Relaxed structures from a DFT study of these cases:
- a 2-atom Bi cluster on bare InP(110)
- a single Bi adatom on bare InP(110)
- a 3-atom Bi cluster on bare InP(110)
- a 4-atom Bi cluster on bare InP(110)
- a 5-atom Bi cluster on bare InP(110)
- a 6-atom Bi cluster on bare InP(110)

They can include metastable forms and reference structures, such as a clean host or a free molecule. Learned potentials proposed many of the starting structures, and made any amorphous part.

A slab (Bi5In30P30, net moment 1 μB), relaxed in r2SCAN+rVV10 with the first 24 atoms held:
65
Lattice="12.4857 0 0 0 11.7716 0 0 0 27.3" pbc="T T F"
P 2.081 1.657 2.001
P 6.243 1.657 2.001
P 10.405 1.657 2.001
P 2.081 7.543 2.001
P 6.243 7.543 2.001
P 10.405 7.543 2.001
In 0 0.414 2.651
In 4.162 0.414 2.651
In 8.324 0.414 2.651
In 0 6.3 2.651
In 4.162 6.3 2.651
In 8.324 6.3 2.651
In 2.081 2.927 4.232
In 6.243 2.927 4.232
In 10.405 2.927 4.232
In 2.081 8.813 4.232
In 6.243 8.813 4.232
In 10.405 8.813 4.232
P 0 4.406 4.312
P 4.162 4.406 4.312
P 8.324 4.406 4.312
P 0 10.292 4.312
P 4.162 10.292 4.312
P 8.324 10.292 4.312
P 2.087 1.477 6.342
P 2.105 7.353 6.35
P 6.251 1.504 6.409
P 10.4 1.481 6.36
In 8.299 5.846 6.431
In 4.21 5.888 6.395
In 12.465 5.944 6.363
P 6.273 7.413 6.412
P 10.358 7.388 6.391
In 0 11.767 6.407
In 4.181 11.77 6.41
In 8.312 11.755 6.426
In 2.038 2.975 8.394
In 10.467 3.008 8.394
P 0.023 4.511 8.431
P 4.137 10.275 8.442
P 12.484 10.257 8.436
P 4.179 4.368 8.467
P 8.284 4.362 8.546
In 2.068 8.771 8.466
In 6.196 2.794 8.646
In 10.436 8.766 8.563
In 6.25 8.869 8.557
P 8.377 10.355 8.577
In 4.237 6.245 10.123
In 8.324 6.32 10.162
In 8.249 0.475 10.298
P 2.075 1.397 10.373
In 0.016 11.674 10.545
P 10.574 1.633 10.561
In 12.203 5.808 10.623
P 2.043 7.367 10.649
In 4.114 11.571 10.653
P 6.235 7.57 10.8
P 10.384 7.582 10.819
P 6.083 1.528 10.909
Bi 11.382 3.448 12.397
Bi 3.012 9.287 12.428
Bi 1.903 2.823 12.527
Bi 0.202 10.201 13.005
Bi 1.993 0.402 14.337

A slab (Bi5In30P30, net moment 1 μB), relaxed in r2SCAN+rVV10 with the first 24 atoms held:
65
Lattice="12.4857 0 0 0 11.7716 0 0 0 27.3" pbc="T T F"
P 2.081 1.657 2.001
P 6.243 1.657 2.001
P 10.405 1.657 2.001
P 2.081 7.543 2.001
P 6.243 7.543 2.001
P 10.405 7.543 2.001
In 0 0.414 2.651
In 4.162 0.414 2.651
In 8.324 0.414 2.651
In 0 6.3 2.651
In 4.162 6.3 2.651
In 8.324 6.3 2.651
In 2.081 2.927 4.232
In 6.243 2.927 4.232
In 10.405 2.927 4.232
In 2.081 8.813 4.232
In 6.243 8.813 4.232
In 10.405 8.813 4.232
P 0 4.406 4.312
P 4.162 4.406 4.312
P 8.324 4.406 4.312
P 0 10.292 4.312
P 4.162 10.292 4.312
P 8.324 10.292 4.312
P 6.259 7.352 6.327
In 8.357 0.013 6.391
In 4.149 0.055 6.367
P 2.045 1.507 6.393
P 6.269 1.495 6.388
P 10.419 1.53 6.41
In 4.168 5.88 6.404
In 8.352 5.869 6.425
In 12.471 5.869 6.415
P 2.077 7.353 6.357
P 10.411 7.395 6.406
In 12.465 11.753 6.416
P 4.189 4.334 8.407
In 2.101 8.844 8.422
In 6.225 8.873 8.351
P 4.15 10.33 8.416
In 6.306 2.913 8.536
P 0.023 4.405 8.527
P 8.317 4.489 8.541
P 12.452 10.25 8.507
P 8.332 10.306 8.486
In 2.112 2.879 8.574
In 10.366 2.971 8.564
In 10.354 8.732 8.613
In 0.009 0.406 10.139
In 8.359 0.419 10.16
In 12.328 6.262 10.232
In 4.17 0.282 10.273
P 6.197 7.393 10.382
In 4.25 5.734 10.498
P 2.185 7.291 10.484
In 8.323 5.891 10.749
P 2.095 1.622 10.822
P 6.27 1.656 10.817
P 10.424 1.67 10.8
P 10.322 7.54 10.892
Bi 5.732 9.129 12.261
Bi 2.646 8.936 12.48
Bi 7.503 3.934 12.743
Bi 4.539 4.499 13.05
Bi 4.461 7.257 14.262

A slab (Bi5In30P30, net moment 1 μB), relaxed in r2SCAN+rVV10 with the first 24 atoms held:
65
Lattice="12.4857 0 0 0 11.7716 0 0 0 27.3" pbc="T T F"
P 2.081 1.657 2.001
P 6.243 1.657 2.001
P 10.405 1.657 2.001
P 2.081 7.543 2.001
P 6.243 7.543 2.001
P 10.405 7.543 2.001
In 0 0.414 2.651
In 4.162 0.414 2.651
In 8.324 0.414 2.651
In 0 6.3 2.651
In 4.162 6.3 2.651
In 8.324 6.3 2.651
In 2.081 2.927 4.232
In 6.243 2.927 4.232
In 10.405 2.927 4.232
In 2.081 8.813 4.232
In 6.243 8.813 4.232
In 10.405 8.813 4.232
P 0 4.406 4.312
P 4.162 4.406 4.312
P 8.324 4.406 4.312
P 0 10.292 4.312
P 4.162 10.292 4.312
P 8.324 10.292 4.312
P 2.128 1.441 6.344
P 10.364 1.428 6.33
In 0.01 0.033 6.371
P 6.263 1.501 6.395
In 0.007 5.928 6.386
In 4.166 5.906 6.409
In 8.296 5.915 6.404
P 2.088 7.421 6.397
P 6.232 7.418 6.428
P 10.398 7.403 6.375
In 4.227 11.726 6.424
In 8.273 11.705 6.428
In 10.358 2.945 8.349
In 2.052 2.901 8.417
P 4.128 4.374 8.417
P 12.458 4.352 8.368
In 10.468 8.908 8.44
In 6.256 2.994 8.492
P 8.344 4.473 8.474
In 2.077 8.939 8.483
P 4.264 10.25 8.543
P 8.26 10.231 8.55
P 0.017 10.449 8.492
In 6.259 8.523 8.784
In 4.213 0.419 10.134
In 8.161 0.415 10.125
In 12.483 5.886 10.365
P 2.151 7.264 10.38
P 10.511 7.511 10.548
P 10.328 1.66 10.591
In 4.174 5.63 10.647
P 2.014 1.579 10.665
In 8.425 5.753 10.735
P 6.196 1.779 10.814
In 12.327 11.667 10.762
P 6.255 7.161 10.969
Bi 2.912 3.455 12.445
Bi 9.763 3.538 12.415
Bi 11.366 9.226 12.414
Bi 1.603 7.899 12.861
Bi 0.319 4.976 13.092

A slab (Bi5In30P30, net moment 1 μB), relaxed in r2SCAN+rVV10 with the first 24 atoms held:
65
Lattice="12.4857 0 0 0 11.7716 0 0 0 27.3" pbc="T T F"
P 2.081 1.657 2.001
P 6.243 1.657 2.001
P 10.405 1.657 2.001
P 2.081 7.543 2.001
P 6.243 7.543 2.001
P 10.405 7.543 2.001
In 0 0.414 2.651
In 4.162 0.414 2.651
In 8.324 0.414 2.651
In 0 6.3 2.651
In 4.162 6.3 2.651
In 8.324 6.3 2.651
In 2.081 2.927 4.232
In 6.243 2.927 4.232
In 10.405 2.927 4.232
In 2.081 8.813 4.232
In 6.243 8.813 4.232
In 10.405 8.813 4.232
P 0 4.406 4.312
P 4.162 4.406 4.312
P 8.324 4.406 4.312
P 0 10.292 4.312
P 4.162 10.292 4.312
P 8.324 10.292 4.312
P 10.442 1.464 6.343
P 6.209 7.339 6.339
P 10.418 7.358 6.34
In 0.06 0.005 6.405
In 8.308 0.058 6.359
P 2.124 1.528 6.424
P 6.212 1.508 6.383
In 0.009 5.853 6.444
In 4.117 5.861 6.427
In 8.317 5.899 6.386
P 2.059 7.397 6.415
In 4.168 11.739 6.426
In 10.359 2.886 8.449
P 8.303 4.361 8.38
In 6.333 8.788 8.412
In 10.394 8.876 8.377
P 8.325 10.326 8.374
P 12.446 4.412 8.544
P 4.187 10.248 8.53
P 0.003 10.335 8.528
In 6.257 2.866 8.566
In 2.064 2.985 8.572
P 4.203 4.455 8.572
In 2.068 8.78 8.597
In 4.097 0.421 10.162
In 12.447 0.455 10.228
In 4.199 6.37 10.268
P 10.49 7.306 10.358
In 7.947 11.595 10.543
P 10.11 1.409 10.588
In 8.578 5.615 10.567
In 0.177 5.924 10.643
P 6.58 7.354 10.581
P 6.182 1.646 10.801
P 2.033 1.706 10.83
P 2.123 7.593 10.86
Bi 9.401 3.376 12.407
Bi 7.226 9.258 12.367
Bi 10.241 8.731 12.508
Bi 12.138 4.424 13.084
Bi 10.068 6.259 14.232

A slab (Bi5In30P30, net moment 1 μB), relaxed in PBEsol with the first 24 atoms held:
65
Lattice="12.4857 0 0 0 11.7716 0 0 0 27.3" pbc="T T F"
P 2.081 1.657 2.001
P 6.243 1.657 2.001
P 10.405 1.657 2.001
P 2.081 7.543 2.001
P 6.243 7.543 2.001
P 10.405 7.543 2.001
In 0 0.414 2.651
In 4.162 0.414 2.651
In 8.324 0.414 2.651
In 0 6.3 2.651
In 4.162 6.3 2.651
In 8.324 6.3 2.651
In 2.081 2.927 4.232
In 6.243 2.927 4.232
In 10.405 2.927 4.232
In 2.081 8.813 4.232
In 6.243 8.813 4.232
In 10.405 8.813 4.232
P 0 4.406 4.312
P 4.162 4.406 4.312
P 8.324 4.406 4.312
P 0 10.292 4.312
P 4.162 10.292 4.312
P 8.324 10.292 4.312
P 2.127 1.44 6.333
P 10.361 1.427 6.322
In 0.009 0.039 6.362
P 6.26 1.506 6.389
In 0.007 5.935 6.377
In 4.165 5.913 6.4
In 8.295 5.922 6.394
P 2.087 7.424 6.395
P 6.23 7.421 6.423
P 10.396 7.405 6.37
In 4.227 11.732 6.417
In 8.269 11.713 6.42
In 10.354 2.948 8.334
P 12.457 4.347 8.347
In 2.054 2.902 8.399
P 4.128 4.375 8.403
In 10.466 8.914 8.428
In 6.257 2.999 8.48
P 8.343 4.478 8.459
In 2.076 8.942 8.477
P 4.265 10.25 8.528
P 8.258 10.233 8.533
P 0.017 10.449 8.478
In 6.259 8.528 8.771
In 4.221 0.434 10.098
In 8.159 0.429 10.094
In 12.477 5.887 10.332
P 2.146 7.255 10.363
P 10.508 7.509 10.527
P 2.015 1.578 10.637
P 10.33 1.666 10.572
In 4.176 5.637 10.62
In 8.421 5.763 10.708
In 12.327 11.676 10.736
P 6.198 1.795 10.8
P 6.251 7.168 10.952
Bi 2.904 3.456 12.398
Bi 9.788 3.562 12.365
Bi 11.375 9.225 12.375
Bi 1.58 7.864 12.841
Bi 0.311 4.953 13.06

A slab (Bi5In30P30, net moment 1 μB), relaxed in rev-vdW-DF2 with the first 24 atoms held:
65
Lattice="12.4857 0 0 0 11.7716 0 0 0 27.3" pbc="T T F"
P 2.081 1.657 2.001
P 6.243 1.657 2.001
P 10.405 1.657 2.001
P 2.081 7.543 2.001
P 6.243 7.543 2.001
P 10.405 7.543 2.001
In 0 0.414 2.651
In 4.162 0.414 2.651
In 8.324 0.414 2.651
In 0 6.3 2.651
In 4.162 6.3 2.651
In 8.324 6.3 2.651
In 2.081 2.927 4.232
In 6.243 2.927 4.232
In 10.405 2.927 4.232
In 2.081 8.813 4.232
In 6.243 8.813 4.232
In 10.405 8.813 4.232
P 0 4.406 4.312
P 4.162 4.406 4.312
P 8.324 4.406 4.312
P 0 10.292 4.312
P 4.162 10.292 4.312
P 8.324 10.292 4.312
In 0.007 0.026 6.404
P 2.126 1.446 6.369
P 10.357 1.434 6.358
P 6.258 1.515 6.425
In 0.009 5.921 6.417
In 4.165 5.896 6.442
In 8.295 5.905 6.436
P 2.088 7.43 6.43
P 10.397 7.408 6.403
P 6.229 7.424 6.46
In 4.227 11.721 6.454
In 8.265 11.701 6.457
In 10.345 2.939 8.407
P 12.457 4.349 8.425
In 2.059 2.888 8.474
P 4.13 4.388 8.494
In 10.473 8.901 8.497
In 6.257 2.982 8.559
P 8.337 4.493 8.55
In 2.07 8.932 8.55
P 4.272 10.243 8.587
P 8.255 10.226 8.592
P 0.017 10.465 8.563
In 6.26 8.502 8.849
In 4.229 0.396 10.229
In 8.163 0.394 10.225
In 12.477 5.865 10.457
P 2.146 7.26 10.482
P 10.496 7.505 10.629
P 2.016 1.575 10.747
P 10.337 1.671 10.681
In 4.181 5.616 10.763
P 6.202 1.797 10.926
In 8.406 5.744 10.857
In 12.329 11.653 10.879
P 6.243 7.196 11.09
Bi 9.752 3.527 12.533
Bi 11.331 9.217 12.524
Bi 2.927 3.421 12.558
Bi 1.592 7.899 12.985
Bi 0.311 4.947 13.212

A slab (Bi5In30P30, net moment 1 μB), relaxed in PBEsol with the first 24 atoms held:
65
Lattice="12.4857 0 0 0 11.7716 0 0 0 27.3" pbc="T T F"
P 2.081 1.657 2.001
P 6.243 1.657 2.001
P 10.405 1.657 2.001
P 2.081 7.543 2.001
P 6.243 7.543 2.001
P 10.405 7.543 2.001
In 0 0.414 2.651
In 4.162 0.414 2.651
In 8.324 0.414 2.651
In 0 6.3 2.651
In 4.162 6.3 2.651
In 8.324 6.3 2.651
In 2.081 2.927 4.232
In 6.243 2.927 4.232
In 10.405 2.927 4.232
In 2.081 8.813 4.232
In 6.243 8.813 4.232
In 10.405 8.813 4.232
P 0 4.406 4.312
P 4.162 4.406 4.312
P 8.324 4.406 4.312
P 0 10.292 4.312
P 4.162 10.292 4.312
P 8.324 10.292 4.312
In 8.307 0.065 6.348
P 10.44 1.466 6.337
P 6.208 7.34 6.331
P 10.418 7.358 6.336
In 0.06 0.013 6.396
P 2.122 1.532 6.416
P 6.21 1.51 6.376
In 0.01 5.859 6.434
In 4.116 5.868 6.418
In 8.317 5.906 6.377
P 2.06 7.4 6.408
In 4.165 11.747 6.418
In 10.36 2.888 8.441
P 8.302 4.363 8.368
In 6.327 8.801 8.395
In 10.393 8.881 8.368
P 8.325 10.33 8.359
P 12.444 4.415 8.529
P 0.004 10.334 8.509
P 4.183 10.258 8.52
In 6.26 2.866 8.554
In 2.066 2.994 8.555
P 4.21 4.454 8.554
In 2.07 8.784 8.584
In 4.108 0.445 10.133
In 12.454 0.471 10.187
In 4.195 6.383 10.23
P 10.49 7.303 10.339
In 8.568 5.631 10.548
P 6.576 7.364 10.549
In 7.952 11.589 10.529
P 10.11 1.407 10.569
In 0.174 5.921 10.623
P 2.038 1.723 10.808
P 6.203 1.654 10.794
P 2.115 7.591 10.841
Bi 7.213 9.252 12.33
Bi 9.362 3.385 12.364
Bi 10.199 8.685 12.51
Bi 12.104 4.408 13.042
Bi 9.973 6.174 14.139

A slab (Bi5In30P30, net moment 1 μB), relaxed in rev-vdW-DF2 with the first 24 atoms held:
65
Lattice="12.4857 0 0 0 11.7716 0 0 0 27.3" pbc="T T F"
P 2.081 1.657 2.001
P 6.243 1.657 2.001
P 10.405 1.657 2.001
P 2.081 7.543 2.001
P 6.243 7.543 2.001
P 10.405 7.543 2.001
In 0 0.414 2.651
In 4.162 0.414 2.651
In 8.324 0.414 2.651
In 0 6.3 2.651
In 4.162 6.3 2.651
In 8.324 6.3 2.651
In 2.081 2.927 4.232
In 6.243 2.927 4.232
In 10.405 2.927 4.232
In 2.081 8.813 4.232
In 6.243 8.813 4.232
In 10.405 8.813 4.232
P 0 4.406 4.312
P 4.162 4.406 4.312
P 8.324 4.406 4.312
P 0 10.292 4.312
P 4.162 10.292 4.312
P 8.324 10.292 4.312
In 0.06 -0.001 6.436
In 8.304 0.05 6.391
P 6.208 1.518 6.413
P 10.439 1.47 6.371
In 8.32 5.89 6.418
P 6.209 7.344 6.366
P 2.06 7.405 6.444
P 10.42 7.365 6.37
P 2.121 1.537 6.452
In 0.011 5.843 6.477
In 4.115 5.854 6.458
In 4.165 11.734 6.458
P 8.305 4.369 8.447
In 10.39 8.863 8.441
P 8.323 10.339 8.444
In 10.361 2.87 8.511
In 6.331 8.778 8.469
In 6.258 2.853 8.629
In 2.061 2.97 8.635
P 12.443 4.42 8.609
P 4.202 4.457 8.627
P 0.005 10.335 8.579
P 4.185 10.256 8.587
In 2.07 8.763 8.66
In 4.103 0.42 10.265
In 12.458 0.434 10.335
In 4.186 6.357 10.375
P 10.495 7.307 10.455
In 7.934 11.582 10.649
P 10.105 1.402 10.678
In 8.577 5.601 10.671
In 0.186 5.906 10.749
P 6.582 7.356 10.666
P 2.036 1.734 10.944
P 6.192 1.681 10.913
P 2.112 7.624 10.972
Bi 9.38 3.362 12.529
Bi 7.205 9.25 12.486
Bi 10.248 8.737 12.629
Bi 12.156 4.386 13.202
Bi 10.078 6.242 14.356

A slab (Bi6In30P30), relaxed in r2SCAN+rVV10 with the first 24 atoms held:
66
Lattice="12.4857 0 0 0 11.7716 0 0 0 27.3" pbc="T T F"
P 2.081 1.657 2.001
P 6.243 1.657 2.001
P 10.405 1.657 2.001
P 2.081 7.543 2.001
P 6.243 7.543 2.001
P 10.405 7.543 2.001
In 0 0.414 2.651
In 4.162 0.414 2.651
In 8.324 0.414 2.651
In 0 6.3 2.651
In 4.162 6.3 2.651
In 8.324 6.3 2.651
In 2.081 2.927 4.232
In 6.243 2.927 4.232
In 10.405 2.927 4.232
In 2.081 8.813 4.232
In 6.243 8.813 4.232
In 10.405 8.813 4.232
P 0 4.406 4.312
P 4.162 4.406 4.312
P 8.324 4.406 4.312
P 0 10.292 4.312
P 4.162 10.292 4.312
P 8.324 10.292 4.312
P 2.128 1.414 6.319
P 10.364 1.415 6.317
In 0.002 0.008 6.395
P 6.247 1.5 6.405
In 4.182 5.928 6.399
In 8.309 5.927 6.401
In 0.002 5.95 6.378
P 2.091 7.429 6.403
P 6.247 7.424 6.422
P 10.401 7.43 6.405
In 4.229 11.702 6.43
In 8.264 11.702 6.43
In 2.114 2.986 8.293
In 10.375 2.988 8.29
P 0.002 4.379 8.349
P 4.152 4.462 8.45
In 6.242 3.005 8.499
P 8.334 4.459 8.452
In 2.057 8.913 8.512
In 10.433 8.912 8.516
P 4.268 10.193 8.538
P 8.22 10.195 8.539
P 0.001 10.429 8.543
In 6.246 8.451 8.813
In 4.297 0.379 10.094
In 8.184 0.384 10.089
In 12.484 5.83 10.424
P 2.142 1.644 10.477
P 10.342 1.642 10.469
P 2.056 7.357 10.517
P 10.428 7.358 10.524
In 0 0.168 10.614
P 6.241 1.762 10.813
In 4.071 5.639 10.751
In 8.411 5.634 10.756
P 6.243 7.091 11.002
Bi 2.752 3.33 12.435
Bi 9.728 3.315 12.437
Bi 12.475 4.607 13.009
Bi 1.555 8.2 12.957
Bi 10.948 8.202 12.963
Bi 0.011 10.772 13.215

A slab (Bi6In30P30), relaxed in r2SCAN+rVV10 with the first 24 atoms held:
66
Lattice="12.4857 0 0 0 11.7716 0 0 0 27.3" pbc="T T F"
P 2.081 1.657 2.001
P 6.243 1.657 2.001
P 10.405 1.657 2.001
P 2.081 7.543 2.001
P 6.243 7.543 2.001
P 10.405 7.543 2.001
In 0 0.414 2.651
In 4.162 0.414 2.651
In 8.324 0.414 2.651
In 0 6.3 2.651
In 4.162 6.3 2.651
In 8.324 6.3 2.651
In 2.081 2.927 4.232
In 6.243 2.927 4.232
In 10.405 2.927 4.232
In 2.081 8.813 4.232
In 6.243 8.813 4.232
In 10.405 8.813 4.232
P 0 4.406 4.312
P 4.162 4.406 4.312
P 8.324 4.406 4.312
P 0 10.292 4.312
P 4.162 10.292 4.312
P 8.324 10.292 4.312
P 6.25 1.469 6.347
In 8.343 0 6.413
P 2.075 1.498 6.391
P 10.421 1.517 6.4
In 0.004 5.891 6.396
In 4.169 5.874 6.387
In 8.304 5.909 6.393
P 2.093 7.371 6.362
P 6.22 7.382 6.378
P 10.41 7.371 6.387
In 4.161 11.77 6.415
In 12.479 11.762 6.429
P 4.17 4.364 8.446
P 8.294 4.432 8.441
In 2.131 8.936 8.368
P 8.284 10.196 8.413
In 6.27 2.872 8.463
In 10.399 3.025 8.494
P 0.057 4.457 8.521
In 10.389 8.797 8.518
P 12.475 10.294 8.512
P 4.229 10.36 8.517
In 2.101 2.837 8.584
In 6.227 8.718 8.566
In 4.318 6.206 10.121
In 12.474 6.327 10.206
P 10.335 1.336 10.379
In 0.105 0.111 10.536
In 8.211 11.655 10.457
P 6.192 1.467 10.592
P 2.196 7.534 10.572
In 8.018 5.632 10.668
P 10.224 7.316 10.695
In 3.826 11.725 10.694
P 2.032 1.736 10.818
P 6.274 7.522 10.859
Bi 7.122 3.208 12.42
Bi 2.951 9.3 12.464
Bi 9.891 1.948 12.898
Bi 10.526 8.653 13.049
Bi 0.301 10.615 13.116
Bi 8.528 10.962 13.248

A slab (Bi6In30P30), relaxed in r2SCAN+rVV10 with the first 24 atoms held:
66
Lattice="12.4857 0 0 0 11.7716 0 0 0 27.3" pbc="T T F"
P 2.081 1.657 2.001
P 6.243 1.657 2.001
P 10.405 1.657 2.001
P 2.081 7.543 2.001
P 6.243 7.543 2.001
P 10.405 7.543 2.001
In 0 0.414 2.651
In 4.162 0.414 2.651
In 8.324 0.414 2.651
In 0 6.3 2.651
In 4.162 6.3 2.651
In 8.324 6.3 2.651
In 2.081 2.927 4.232
In 6.243 2.927 4.232
In 10.405 2.927 4.232
In 2.081 8.813 4.232
In 6.243 8.813 4.232
In 10.405 8.813 4.232
P 0 4.406 4.312
P 4.162 4.406 4.312
P 8.324 4.406 4.312
P 0 10.292 4.312
P 4.162 10.292 4.312
P 8.324 10.292 4.312
P 6.272 1.447 6.336
P 2.078 1.464 6.345
P 10.416 1.486 6.396
In 8.338 5.878 6.41
In 12.446 5.902 6.39
In 4.173 5.961 6.355
P 2.052 7.381 6.376
P 6.28 7.403 6.389
P 10.383 7.426 6.424
In 8.357 11.734 6.429
In 12.483 11.738 6.442
In 4.166 11.766 6.402
In 2.128 2.963 8.396
In 6.199 2.977 8.351
P 12.477 4.367 8.442
P 4.166 4.46 8.367
P 4.178 10.244 8.425
P 8.335 4.401 8.506
In 2.106 8.789 8.516
P 0.027 10.297 8.546
In 10.408 2.863 8.565
In 6.227 8.751 8.582
In 10.411 8.864 8.585
P 8.281 10.347 8.59
In 12.427 6.2 10.147
In 8.354 6.316 10.175
In 8.338 0.512 10.268
P 2.057 1.416 10.398
P 6.009 1.599 10.511
In 4.074 11.633 10.531
In 12.369 0.029 10.631
In 4.514 5.691 10.564
P 2.258 7.155 10.556
P 10.425 1.713 10.844
P 6.264 7.534 10.82
P 10.453 7.554 10.828
Bi 5.285 3.39 12.375
Bi 2.286 2.767 12.589
Bi 2.153 8.287 12.95
Bi 4.431 10.27 13.025
Bi 0.027 10.429 13.183
Bi 2.333 0.279 14.357

A slab (Bi6In30P30), relaxed in r2SCAN+rVV10 with the first 24 atoms held:
66
Lattice="12.4857 0 0 0 11.7716 0 0 0 27.3" pbc="T T F"
P 2.081 1.657 2.001
P 6.243 1.657 2.001
P 10.405 1.657 2.001
P 2.081 7.543 2.001
P 6.243 7.543 2.001
P 10.405 7.543 2.001
In 0 0.414 2.651
In 4.162 0.414 2.651
In 8.324 0.414 2.651
In 0 6.3 2.651
In 4.162 6.3 2.651
In 8.324 6.3 2.651
In 2.081 2.927 4.232
In 6.243 2.927 4.232
In 10.405 2.927 4.232
In 2.081 8.813 4.232
In 6.243 8.813 4.232
In 10.405 8.813 4.232
P 0 4.406 4.312
P 4.162 4.406 4.312
P 8.324 4.406 4.312
P 0 10.292 4.312
P 4.162 10.292 4.312
P 8.324 10.292 4.312
P 2.092 1.433 6.332
In 12.456 0.004 6.405
P 6.263 1.48 6.381
P 10.367 1.474 6.377
In 4.186 5.932 6.382
In 8.326 5.9 6.402
In 12.478 5.926 6.381
P 2.085 7.404 6.371
P 6.262 7.419 6.412
P 10.403 7.421 6.41
In 8.307 11.712 6.436
In 4.197 11.75 6.398
In 2.112 2.954 8.358
P 0.012 4.375 8.365
P 4.182 4.409 8.379
In 6.245 2.938 8.495
In 10.459 2.871 8.524
P 8.358 4.384 8.46
In 2.026 8.879 8.463
In 10.451 8.904 8.523
P 4.172 10.273 8.505
P 8.272 10.253 8.572
P 0.012 10.422 8.551
In 6.185 8.684 8.671
In 4.3 0.41 10.123
In 8.374 0.454 10.162
In 8.14 6.187 10.196
P 2.032 7.279 10.414
In 12.484 5.73 10.499
P 10.428 7.284 10.541
P 2.164 1.672 10.587
In 4.069 5.682 10.581
In 12.415 0.169 10.651
P 6.292 1.728 10.789
P 10.415 1.742 10.802
P 6.068 7.352 10.894
Bi 3.031 3.461 12.415
Bi 2.401 8.486 12.708
Bi 0.126 4.211 12.909
Bi 10.46 8.366 12.969
Bi 0.15 10.465 13.124
Bi 0.332 6.88 14.292

A slab (Bi6In30P30), relaxed in PBEsol with the first 24 atoms held:
66
Lattice="12.4857 0 0 0 11.7716 0 0 0 27.3" pbc="T T F"
P 2.081 1.657 2.001
P 6.243 1.657 2.001
P 10.405 1.657 2.001
P 2.081 7.543 2.001
P 6.243 7.543 2.001
P 10.405 7.543 2.001
In 0 0.414 2.651
In 4.162 0.414 2.651
In 8.324 0.414 2.651
In 0 6.3 2.651
In 4.162 6.3 2.651
In 8.324 6.3 2.651
In 2.081 2.927 4.232
In 6.243 2.927 4.232
In 10.405 2.927 4.232
In 2.081 8.813 4.232
In 6.243 8.813 4.232
In 10.405 8.813 4.232
P 0 4.406 4.312
P 4.162 4.406 4.312
P 8.324 4.406 4.312
P 0 10.292 4.312
P 4.162 10.292 4.312
P 8.324 10.292 4.312
P 6.249 1.47 6.342
In 4.159 0.006 6.405
In 8.341 0.005 6.405
P 2.073 1.501 6.385
P 10.418 1.519 6.395
In 0.003 5.899 6.387
In 4.167 5.879 6.38
In 8.302 5.915 6.384
P 2.093 7.372 6.354
P 6.218 7.382 6.37
P 10.406 7.372 6.379
In 12.478 11.77 6.419
P 4.171 4.361 8.432
P 8.294 4.433 8.426
In 2.132 8.942 8.352
P 8.28 10.193 8.396
In 6.271 2.875 8.453
In 10.399 3.032 8.481
P 0.058 4.458 8.504
In 10.388 8.8 8.502
P 12.474 10.293 8.493
P 4.231 10.363 8.5
In 2.099 2.841 8.571
In 6.222 8.718 8.552
In 4.317 6.217 10.085
In 12.469 6.346 10.167
P 10.337 1.331 10.351
In 8.213 11.663 10.426
In 0.109 0.119 10.499
P 2.196 7.539 10.548
P 6.193 1.464 10.575
In 8.016 5.637 10.644
P 10.215 7.321 10.672
In 3.824 11.736 10.662
P 2.03 1.741 10.802
P 6.271 7.526 10.844
Bi 7.137 3.202 12.386
Bi 2.948 9.311 12.418
Bi 9.904 1.952 12.864
Bi 10.516 8.66 13.014
Bi 0.295 10.609 13.077
Bi 8.55 10.977 13.221

A slab (Bi6In30P30), relaxed in rev-vdW-DF2 with the first 24 atoms held:
66
Lattice="12.4857 0 0 0 11.7716 0 0 0 27.3" pbc="T T F"
P 2.081 1.657 2.001
P 6.243 1.657 2.001
P 10.405 1.657 2.001
P 2.081 7.543 2.001
P 6.243 7.543 2.001
P 10.405 7.543 2.001
In 0 0.414 2.651
In 4.162 0.414 2.651
In 8.324 0.414 2.651
In 0 6.3 2.651
In 4.162 6.3 2.651
In 8.324 6.3 2.651
In 2.081 2.927 4.232
In 6.243 2.927 4.232
In 10.405 2.927 4.232
In 2.081 8.813 4.232
In 6.243 8.813 4.232
In 10.405 8.813 4.232
P 0 4.406 4.312
P 4.162 4.406 4.312
P 8.324 4.406 4.312
P 0 10.292 4.312
P 4.162 10.292 4.312
P 8.324 10.292 4.312
P 2.071 1.503 6.419
P 6.248 1.471 6.373
P 10.415 1.525 6.432
In 0.002 5.887 6.426
In 4.166 5.867 6.417
In 8.3 5.903 6.424
P 2.091 7.38 6.389
P 6.215 7.389 6.405
P 10.405 7.379 6.416
In 4.156 11.76 6.447
In 8.342 11.76 6.445
In 12.475 11.754 6.461
In 2.136 8.931 8.427
In 6.28 2.859 8.518
P 4.173 4.356 8.493
P 8.294 4.447 8.51
P 8.276 10.191 8.472
In 2.102 2.814 8.647
In 10.394 3.017 8.559
P 0.063 4.45 8.566
In 6.212 8.701 8.627
In 10.393 8.785 8.578
P 12.476 10.304 8.579
P 4.231 10.379 8.589
In 4.327 6.181 10.213
In 12.471 6.296 10.31
P 10.327 1.324 10.47
In 0.113 0.103 10.642
In 8.204 11.63 10.551
P 6.189 1.465 10.675
P 2.201 7.533 10.656
In 8.012 5.624 10.779
P 10.211 7.314 10.785
In 3.819 11.726 10.809
P 2.027 1.772 10.929
P 6.269 7.547 10.968
Bi 7.098 3.207 12.53
Bi 2.983 9.277 12.576
Bi 9.907 1.977 13.005
Bi 10.522 8.639 13.161
Bi 0.319 10.614 13.254
Bi 8.527 10.971 13.376
